Simulation summary

Task: estimate the r2SCAN+rVV10//rev-vdW-DF2 result for Co(Me-amd)2 adsorbed on Si-terminated CoSi2(111) precovered with 6.1 I per nm² (1.49 nm² cell, Me-amd: N,N'-dimethylacetamidinate) (remark: the same calculation in rev-vdW-DF2 missed its lab check on clean surfaces; an adsorbed state may be short-lived; the search may have missed a lower arrangement of the layer; may be bound too weakly, as this method favours another spin).
Answer: E$_{ads}$ (negative if bound) -1.31 eV

Task: estimate the DFT (r2SCAN) result for rock salt Zn0.67Mg0.33O with S on 2.08% of the anion sites (zero stress, one Zn$_{32}$Mg$_{16}$O$_{47}$S special quasirandom structure (SQS)) (remark: the same calculation in r2SCAN+rVV10 missed its lab check).
Answer: energy difference from the wurtzite phase, E − E$_{wurtzite}$ 90.0 meV per formula unit